Calculated properties

Al4MgZn (space group Pmmm); r2SCAN; modulus of the zinc nuclear quadrupole coupling e²Qq/h 5.33 MHz; highest Zn NQR frequency 1.45 MHz
Cs4PaSe4 (space group I-42m); HSE06; theoretical energy gap 2.57 eV
C3Cu3Sc2V4 (space group C2/c); r2SCAN; electronic density of states at the Fermi level N(EF) 0.76 per eV per atom
CaIn6Ir (space group P4/mmm); r2SCAN; bulk modulus B 62 GPa
lithium tetrafluoroaurate (LiAuF4) (space group C2/c); r²SCAN shifted to the HSE06 gap; direct absorption edge (α = 1 μm⁻¹) 4.72 eV; theoretical absorption threshold measured from the band-gap energy 0.37 eV; direct absorption edge (α = 10 μm⁻¹) 6.45 eV; α at 589 nm (direct transitions only) 0.00 per μm; photovoltaic efficiency limit of a 0.5 μm film from direct optical transitions 0.0 %
CCo2SiZr (space group Cmcm); r2SCAN; highest spin moment in any atom-centred sphere 0.67 μ_B; stabilization energy of the best altermagnetic state over the best competing magnetic state -41 meV per magnetic atom
AgInPdZr (space group F-43m); r2SCAN; atomic volume 18.5 Å³ per atom
IrNiTa (space group Cmcm); r2SCAN; occupation n_5d per Ta atom 3.9; centroid of the occupied Ta 5d PDOS (EF = 0) -3.20 eV; occupation n_3d per Ni atom 8.8; centroid of the occupied Ni 3d PDOS (EF = 0) -1.87 eV; occupation n_5d per Ir atom 7.9; centroid of the occupied Ir 5d PDOS (EF = 0) -3.82 eV
F6Fr2HgNa (space group Fm-3m); r2SCAN; occupation n_5d per Hg atom 9.6; centroid of the occupied Hg 5d PDOS (EF = 0) -5.03 eV; occupation n_2p per F atom 5.7; centroid of the occupied F 2p PDOS (EF = 0) -2.11 eV
B2CoO6Sr2 (space group C2/m); r²SCAN+U; principal EFG component Vzz at the Sr site 4.99 ×10²¹ V/m²; strontium electric field gradient (EFG) asymmetry parameter 0.11; modulus of the strontium nuclear quadrupole coupling e²Qq/h 36.8 MHz; highest Sr NQR frequency 6.13 MHz; principal EFG component Vzz at the Co site 9.87 ×10²¹ V/m²; cobalt electric field gradient (EFG) asymmetry parameter 0.53
AgO8P2Pu (space group P-1); r2SCAN; dNN(P–O) 1.51 Å; dNN(Ag–O) 2.09 Å; dNN(Pu–O) 2.20 Å
Cu6In6La (space group Immm); r2SCAN; absorptive part of the interband relative permittivity at 3 eV 15; absorptive part of the interband relative permittivity at 5 eV 6.2